First-principles data

crystal & symmetry & case & functional & remark & result \\
\hline
NiPt$_{2}$Co$_{2}$Fe$_{5}$ & P4mm, tetragonal & +2.4% biaxial strain in the (100) plane, other dimensions held & GGA-PBEsol & - & electronic DOS in a window of about ±0.2 eV centered on the Fermi energy 0.847 states/eV per atom; degree of spin polarisation around E$_{F}$ -58.07 %; maximum atom-resolved spin moment 2.934 μ_B; strain energy 20.21 meV per atom; avg. in-plane stress (+ = tension) 10.79 GPa \\
MgAuP & P63/mmc & - & optB88-vdW & - & electronic DOS in a window of about ±0.2 eV centered on the Fermi energy 0.199 states/eV per atom \\
RuNiIr$_{6}$ & Cmmm, orthorhombic & +2.4% biaxial strain in the (001) plane & GGA-PBEsol & doubtful: the average over energy may be far from the value at the Fermi level itself, and can even change the other way & electronic DOS in a window of about ±0.2 eV centered on the Fermi energy 1.141 states/eV per atom \\
CuRu$_{4}$ & Immm, orthorhombic & - & AM05 & - & electronic DOS in a window of about ±0.2 eV centered on the Fermi energy 1.040 states/eV per atom \\
Co$_{2}$NiTi & P4/mmm, tetragonal & at 5 GPa & PBEsol+SOC & - & electronic DOS in a window of about ±0.2 eV centered on the Fermi energy 0.998 states/eV per atom; maximum atom-resolved spin moment 0.816 μ_B; largest single-atom μ$_{orb}$ (magnitude) 0.044 μ_B \\
Ni$_{7}$Ge & P$\bar{6}$m2, hexagonal & - & DFT-LDA & - & electronic DOS in a window of about ±0.2 eV centered on the Fermi energy 1.632 states/eV per atom; degree of spin polarisation around E$_{F}$ -49.24 %; maximum atom-resolved spin moment 0.440 μ_B \\
Sc5P4S & I4/mmm & - & r²SCAN+SOC & - & electronic DOS in a window of about ±0.2 eV centered on the Fermi energy 0.189 states/eV per atom \\
Mn4GaAlN2 & P-6m2 & on the lattice of Ti4GaAlN2 & GGA-PBEsol & - & electronic DOS in a window of about ±0.2 eV centered on the Fermi energy 0.816 states/eV per atom; degree of spin polarisation around E$_{F}$ -26.30 %; maximum atom-resolved spin moment 2.263 μ_B \\
PtCaBa & P4/nmm, tetragonal & - & DFT-LDA & doubtful & electronic DOS in a window of about ±0.2 eV centered on the Fermi energy 0.542 states/eV per atom \\
GaMn$_{2}$Ta & P4/mmm, tetragonal & +3.6% biaxial strain in the (001) plane & r²SCAN & - & electronic DOS in a window of about ±0.2 eV centered on the Fermi energy 0.499 states/eV per atom; average electron speed at the Fermi level 3.694 10⁵ m/s; degree of spin polarisation around E$_{F}$ 36.76 % \\
MoW7 & P4/mmm & - & TPSS & - & electronic DOS in a window of about ±0.2 eV centered on the Fermi energy 0.502 states/eV per atom \\
Ta2AlC MAX phase & P63/mmc & at 5 GPa & r²SCAN & - & electronic DOS in a window of about ±0.2 eV centered on the Fermi energy 0.303 states/eV per atom \\
Al$_{5}$Cu$_{2}$NiIr$_{2}$ & Cm, monoclinic & -3% biaxial strain in the (010) plane & GGA-PBEsol & - & electronic DOS in a window of about ±0.2 eV centered on the Fermi energy 0.378 states/eV per atom; strain energy 26.25 meV per atom; avg. in-plane stress (+ = tension) -10.58 GPa \\
Nb3TaTi4 & P4/mmm & on the lattice of Nb3TaMo4 & MS-PBEl & - & electronic DOS in a window of about ±0.2 eV centered on the Fermi energy 1.848 states/eV per atom \\
AgAlRu3Ta3 & Pmm2 & - & r²SCAN & - & electronic DOS in a window of about ±0.2 eV centered on the Fermi energy 0.682 states/eV per atom; G$_{H}$ 78.87 GPa; Hill-averaged Young's modulus 211.4 GPa; ν$_{H}$ 0.340; longitudinal sound velocity v$_{l}$ (polycrystalline) 5.010 km/s; polycrystalline transverse sound velocity 2.466 km/s \\
Sc$_{5}$Sb$_{4}$O & Immm, orthorhombic & - & GGA-PBEsol & doubtful: it relaxed to a cell whose proportions differ from the given one's by over 8% & electronic DOS in a window of about ±0.2 eV centered on the Fermi energy 0.504 states/eV per atom \\